Q: What does LAK on r2SCAN geometries give for ZnO (P63mc) with Ge on 6.25% of the Zn sites (2.6×10²¹ cm⁻³) (periodic array of neutral dopants, at the undoped r2SCAN lattice, site symmetry m, no spin-orbit coupling) (remark: not checked against measurements; one dopant per cell can't show mixed charge states)?
A: The free-carrier-to-dopant ratio n_free/N_dop (carriers in host bands) is 0.00.